HSE06 gives In<sub>31</sub>MoTe<sub>16</sub>Se<sub>32</sub> in Cm, no. 8 a calculated E<sub>gap</sub> of 1.6 eV.
r²SCAN gives the (100) HfNb<sub>3</sub>C<sub>4</sub> surface in Cmmm, no. 65 a surface formation energy of 1.6 J/m2.